First-principles data

- cubic yttria, point defect Ge_Y, charge 0, spin 1/2, on the Y site with 6 O at a mean 2.28 Å, about C3 symmetry, nucleus: Y with 6 O at 2.18 to 2.36 Å, 4.22 Å from the atom with the most spin, mean of 3 alike: r²SCAN on HSE06 geometries (remark: this charge is never the stable one; the isotropic part lacks core polarization) A_iso(⁸⁹Y) -0.28 MHz, A_dip(⁸⁹Y) (A∥ = A_iso + 2A_dip) -0.10 MHz